DFT results

## high-temperature V3O5
r²SCAN results
computed whole band gap of the insulating spin: 3.84 eV